First-principles data

| formula | space group | case | method | result |
|---|---|---|---|---|
| Ag6AtCl5 | C2/m | - | r2SCAN | field gradient Vzz (At) -2.79 ×10²¹ V/m²; field gradient's asymmetry (At) 0.31 |
| DySe2 | P4/nmm | - | r2SCAN | states at the Fermi level 0.13 per eV per atom |
| Ba2CuAu3Ge4 | P-4m2 | - | r2SCAN | quadrupole coupling size (Cu) 1.72 MHz; highest NQR line (Cu) 0.858 MHz |
| BiCuS2 | R-3m | - | r2SCAN+rVV10 | mean electron mass 0.29 m_e |
| Hg2CuTi-type Fe2CrGa | - | - | r2SCAN | site moments (Cr) -2.84 μB |
| Sr2CoPtO6 | P21/c | - | r2SCAN+U | energy of formation -1.85 eV/atom |
| Sr3Th2HfP6 | C2/m | - | r2SCAN+rVV10 | electron mass (at 12° from [10−1]) 0.30 m_e; electron mass (across that direction) 0.25 m_e |
| Ca2AgAu6 | P-3m1 | - | r2SCAN | mean Bader basin volume (Ca) 14.0 Å³; mean Bader basin volume (Ag) 19.1 Å³; mean Bader basin volume (Au) 23.3 Å³ |
| C9H6FeO8 | P-1 | - | r2SCAN+rVV10 shifted to the HSE06 gap | onset of direct absorption at 1 per μm 3.69 eV; computed onset above band gap 0.03 eV; onset of direct absorption at 10 per μm 4.73 eV; direct absorption at 589 nm 0.00 per μm; efficiency of an ideal solar cell 0.5 μm thick by direct absorption 0.5 % |
| ScZr3O | Pm-3m | - | r2SCAN | electrons per atom (filled shells, Sc 3d) 1.8; band centre from the Fermi level (filled shells, Sc 3d) -1.06 eV; electrons per atom (filled shells, Zr 4d) 3.0; band centre from the Fermi level (filled shells, Zr 4d) -1.56 eV; electrons per atom (filled shells, O 2p) 4.8; band centre from the Fermi level (filled shells, O 2p) -6.95 eV |
| CuNi2Fe3(PO4)6 | R3 | - | r2SCAN+U | mean Bader charge (Cu) 1.60 e; mean Bader charge (Ni) 1.48 e; mean Bader charge (Fe) 2.07 e; mean Bader charge (P) 3.90 e; mean Bader charge (O) -1.42 e |
| MgHfCu2 | Fm-3m | - | r2SCAN | colour CIELAB (L*) 69; colour CIELAB (a*) 9; colour CIELAB (b*) -2; colour CIELAB (C*) 9 |
| BaSr2Ge3O9 | P-1 | - | r2SCAN shifted to the HSE06 gap | onset of direct absorption at 1 per μm 5.51 eV; computed onset above band gap 0.41 eV; onset of direct absorption at 10 per μm 6.36 eV; direct absorption at 589 nm 0.00 per μm; efficiency of an ideal solar cell 0.5 μm thick by direct absorption 0.0 % |
| LaPdTl | P-62m | - | r2SCAN | plasma frequency 3.24 eV; rms Fermi velocity 3.62 ×10⁵ m/s; resistivity times mean free path 19.2 ×10⁻¹⁶ Ω m²; lowest plasma frequency 2.81 eV; highest plasma frequency 3.96 eV; resistivity times mean free path along best axis 12.3 ×10⁻¹⁶ Ω m² |
| ordered ScPdGa0.5Al1.5 | Cm | - | r2SCAN | permittivity at 633 nm (ε1) -2.9; permittivity at 633 nm (ε2) 20 |
| SrSnO3 (strontium stannate) | P21/m | Sn-119 Mossbauer data | r2SCAN | isomer shift against CaSnO3 or SnO2 (Sn) 0.52 mm/s; quadrupole splitting (Sn) 2.01 mm/s; field gradient Vzz (Sn) -24.3 ×10²¹ V/m²; field gradient's asymmetry (Sn) 0.01 |
| ordered Cs2Ge0.5Si0.5S3 | Cm | - | r2SCAN+rVV10 | elastic constant (C44) 5.8 GPa; elastic constant (C55) 11.1 GPa; elastic constant (C66) 2.8 GPa; elastic constant (C15) 6.9 GPa; elastic constant (C25) 0.1 GPa; elastic constant (C35) -0.2 GPa |
| ZnIn3AsTe4 | P1 | - | r2SCAN+rVV10 | electron density of states mass 0.10 m_e; effective density of conduction states at 300 K 8.5e+17 per cm³; distance to the next conduction band 1.84 eV; hole mass 0.55 m_e; hole density of states mass 1.1 m_e; effective density of valence states at 300 K 2.9e+19 per cm³ |
| Sr2MgNi4Ge3 | P-4m2 | - | r2SCAN | resistivity times mean free path along worst axis 22.6 ×10⁻¹⁶ Ω m² |
| BaFe3Ge2 | P63/mmc | - | r2SCAN | states at the Fermi level 0.65 per eV per atom |
| La4FeGa3O12 | P-1 | - | HSE06 | computed band gap 3.79 eV |
| TlGeVI6 | P312 | - | HSE06 | computed least direct gap 0.76 eV; computed band gap with spin-orbit coupling 0.41 eV |
| La2Ni15Rh2 | R-3m | - | r2SCAN | magnetisation 0.45 T; spin polarisation at Fermi level -64 % |
| BiMg2CrO6 | Cmcm | - | r2SCAN+U | net moment 0.10 μB/atom |
| CCl2F2 (dichlorodifluoromethane) | Fdd2 | - | HSE06 | computed least direct gap 7.27 eV; computed band gap with spin-orbit coupling 7.27 eV |
| Ca2NiIr3Sn4 | P-4m2 | Ir-193 Mossbauer data | r2SCAN | mean isomer shift against Ir metal 0.21 mm/s |
| CeU4CN4 | R-3m | - | r2SCAN | field gradient Vzz (C) -0.56 ×10²¹ V/m²; field gradient's asymmetry (C) 0.00 |
| BaSrFeO4 | Cmcm | - | r2SCAN+U | energy of formation -2.46 eV/atom |
| C8H8ClNO6 | P-1 | - | r2SCAN+rVV10 | energy above hull 529 meV/atom; cohesive energy 4.58 eV/atom; density 1.79 g/cm³ |
| VMoNi6 | Pmm2 | - | r2SCAN | plasma frequency 3.10 eV; rms Fermi velocity 2.33 ×10⁵ m/s; resistivity times mean free path 13.8 ×10⁻¹⁶ Ω m²; lowest plasma frequency 2.22 eV; highest plasma frequency 4.06 eV; resistivity times mean free path along best axis 8.27 ×10⁻¹⁶ Ω m² |
| ScZr5Rh6 | Cmmm | - | r2SCAN | wavelength (dip in reflectance) 490 nm; reflectance (dip in reflectance) 33 % |
| MoCo2Ge3 | Pmc21 | - | r2SCAN | states at the Fermi level per eV per atom of its element (Mo 4d) 0.95; states at the Fermi level per eV per atom of its element (Co 3d) 0.48; states at the Fermi level per eV per atom of its element (Ge 4s) 0.013; states at the Fermi level per eV per atom of its element (Ge 4p) 0.12 |